DFT results

The reaction HfCl4 → HfCl3* + Cl* at a full inhibitor layer of 1-hexene (bound by BuCHCH2 → C6H11* + ½ H2; 4.4 per nm²), less one molecule per cell, on bare Ru(0001) (1.57 nm² cell) was studied in rev-vdW-DF2//r²SCAN+rVV10 (remark: not checked against measurements; the inhibitors move aside, over an unknown barrier), where its ΔE_rxn (separated reactants → adsorbed products) equals -0.93 eV.
Within rev-vdW-DF2//r²SCAN+rVV10, the reaction O-H* + HfCpCl3 → O-Hf(C5H5)Cl2* + HCl (HfCpCl3 = trichloro(cyclopentadienyl)hafnium) at a full inhibitor layer of aniline (bound by aniline + OH* → C6H6N* + H2O; 4.2 per nm²) on amorphous HfO2 with 6.7 OH per nm² (1.19 nm² cell) (remark: not checked against measurements; one patch of a glass that a learned potential made) is found to have a reaction energy between isolated reactants and isolated products of 2.43 eV.
Within optB88-vdW//r²SCAN+rVV10, the reaction 4 PC8H18O3* → P2C16H34O5* + PC8H19O3* + PC8H17O3* + H2O* at a full inhibitor layer of octylphosphonic acid (bound by OctPO3H2 → PC8H18O3* + ½ H2; 5.0 per nm²) on bare TiN(100) surface (lateral cell area: 1.78 nm²) (remark: r2SCAN+rVV10 missed its lab check on layers' densities and losses; other bonds change too; the products may lie far above their lowest places) is found to have a ΔE_rxn (adsorbed products) of 1.30 eV.
Within RPBE//r²SCAN+rVV10, the reaction C4H7O* → C4H6O + H* at a full inhibitor layer of butanal (bound by butanal → C4H7O* + ½ H2; 5.4 per nm²) on clean platinum (111) surface (lateral cell area: 1.67 nm²) (remark: r2SCAN+rVV10 missed its lab check on layers' densities and losses; other bonds change too; the reference surface relaxed to a lower form) is found to have an overall reaction energy to the desorbed, non-interacting products of 0.22 eV and a gaseous product desorption energy of -0.67 eV.
Within optB88-vdW//r²SCAN+rVV10, the reaction Ru(dmpd)* + H2 → RuH* + Hdmpd on amorphous MoO3 with 4.1 OH per nm² (a model of molybdenum's native oxide), carrying the product of O-H* + Ru(dmpd)2 → O-Ru(dmpd)* + Hdmpd (lateral cell area: 1.46 nm²) (remark: not checked against measurements; its electronic state is in doubt; one patch of a glass that a learned potential made; the precursor's own reaction is doubtful) is found to have a reaction energy between isolated reactants and isolated products of 2.07 eV.
Within HSE06-D3(BJ)//r²SCAN+rVV10, the reaction N-H* + Cu(dmap)2 → N-Cu(dmap)* + Hdmap (Cu(dmap)2 = bis(1-dimethylamino-2-propoxo)copper) on a-Si3N4 with an areal density of 4.3 per nm² for NH2 and 4.3 per nm² for NH (lateral cell area: 2.33 nm²) (remark: not checked against measurements; its edge-sharing tetrahedra may be unusually reactive; one patch of a glass that a learned potential made; the slab has a lower form) is found to have a ΔE_rxn (separated reactants → adsorbed products) of -1.04 eV, a reaction energy between isolated reactants and isolated products of -0.08 eV and a gaseous product desorption energy of 0.96 eV.
The reaction O-H* + Ir(MeCp)(chd) → O-Ir(chd)* + MeCpH (Ir(MeCp)(chd) = (1,3-cyclohexadiene)(methylcyclopentadienyl)iridium) on SiOCH model surface of methylated a-SiO2 (2.8 Si-CH3/nm², 1.4 OH/nm²) (lateral cell area: 1.45 nm²) was studied in HSE06-D3(BJ)//r²SCAN+rVV10 (remark: not checked against measurements; one patch of a glass that a learned potential made; the slab may have a lower form), where its ΔE_rxn (separated reactants → adsorbed products) equals 0.09 eV, its reaction energy between isolated reactants and isolated products equals 1.42 eV, its overall energy change from isolated reactants to isolated products (with annealing of the surface) equals 1.21 eV and its gaseous product desorption energy equals 1.33 eV.
Within optB88-vdW//r²SCAN+rVV10, the reaction MoO2Cl2 → MoO2Cl* + Cl* at a full inhibitor layer of butanethiol (bound by BuSH → C4H9S* + ½ H2; 5.6 per nm²) on bare Cu(110) (1.08 nm² cell) (remark: not checked against measurements; the inhibitors move aside, over an unknown barrier) is found to have a ΔE_rxn (separated reactants → adsorbed products) of 0.02 eV.
The reaction Si-H* + SiH3Cl → Si-Cl* + SiH4 on Si0.5Ge0.5(100)-(2×1) with the dangling bond of each dimer atom saturated by one H (lateral cell area: 1.22 nm²) was studied in r²SCAN+rVV10 (remark: not checked against measurements; one random arrangement of the alloy), where its ΔE_rxn (separated reactants → adsorbed products) equals -0.23 eV, its reaction energy between isolated reactants and isolated products equals -0.08 eV and its gaseous product desorption energy equals 0.15 eV.
The reaction Mo(CO)6 → Mo(CO)5* + CO* at a full inhibitor layer of acetic acid (bound by AcOH → C2H3O* + O* + ½ H2; 3.9 per nm²) on clean molybdenum (110) surface (lateral cell area: 1.54 nm²) was studied in optB88-vdW//r²SCAN+rVV10 (remark: not checked against measurements; other bonds change too), where its ΔE_rxn (separated reactants → adsorbed products) equals -1.04 eV.
Within r²SCAN+rVV10, the reaction Ru(acac)2(CO)2 → RuC12H14O6* (in which its C bonds to the surface's O; Ru(acac)2(CO)2 = bis(acetylacetonato)dicarbonylruthenium) on hydroxylated m-ZrO2(-111) slab carrying 4.5 bridging OH per nm² (lateral cell area: 1.33 nm²) (remark: not checked against measurements) is found to have a ΔE_rxn (separated reactants → adsorbed products) of -1.69 eV.
Within r²SCAN+rVV10, the reaction MoO2Cl2 → MoO2Cl* + Cl* at a full inhibitor layer of aniline (bound by aniline → C6H6N* + H*; 3.6 per nm²) on unpassivated (111)-oriented CoSi2 with a terminal Si-Co-Si trilayer (lateral cell area: 1.10 nm²) (remark: not checked against measurements; the inhibitors move aside, over an unknown barrier) is found to have a ΔE_rxn (separated reactants → adsorbed products) of -2.16 eV.
The reaction MoO2Cl2 → MoO2Cl* + Cl* at a full inhibitor layer of aniline (bound by aniline + OH* → C6H6N* + H2O; 4.9 per nm²), less one molecule per cell, on hydroxylated wz-ZnO(0001) slab with a bridging OH surface density of 5.6 nm⁻² (lateral cell area: 1.44 nm²) was studied in r²SCAN+rVV10 (remark: not checked against measurements; in the adsorbed product the ligand only bridges to the surface; other bonds change too; the polar slab has an unscreened field), where its ΔE_rxn (separated reactants → adsorbed products) equals -1.63 eV.
The reaction [C4H9O3P]* + MoCl5 → Cl* + [C4H9O3P]MoCl4* at a full inhibitor layer of butylphosphonic acid (bound by BuPO3H2 → PC4H10O3* + H*; 2.8 per nm²), less one molecule per cell, on (0001) surface of wurtzite CoO bearing 5.7 bridging OH groups per square nanometre, representing cobalt native oxide (lateral cell area: 1.40 nm²) was studied in HSE06-D3(BJ)//r²SCAN+rVV10 (remark: not checked against measurements; an electron may have moved between the precursor and the surface; in the adsorbed product the ligand only bridges to the surface; the reference layer relaxed to a lower form), where its ΔE_rxn (separated reactants → adsorbed products) equals -1.89 eV.
Within r²SCAN+rVV10, the reaction MoH(MeCp)(CO)(NO)* + H2 → MoH2(CO)(NO)* + MeCpH on Si(100)-(2×1), with one H on each dimer atom, carrying the product of Mo(MeCp)(CO)2(NO) → Mo(MeCp)(CO)(NO)* + CO (lateral cell area: 1.18 nm²) (remark: not checked against measurements) is found to have a reaction energy between isolated reactants and isolated products of 3.18 eV and an overall energy change from isolated reactants to isolated products (with annealing of the surface) of 2.34 eV.
The reaction HfCp2Cl2 → C10H9Cl2Hf* + H* (by C-H scission; HfCp2Cl2 = dichlorobis(cyclopentadienyl)hafnium) on bare Co(0001) (0.84 nm² cell) was studied in rev-vdW-DF2//r²SCAN+rVV10 (remark: not checked against measurements), where its reaction energy from the separated reactants to the adsorbed products, with the surface annealed equals -1.66 eV.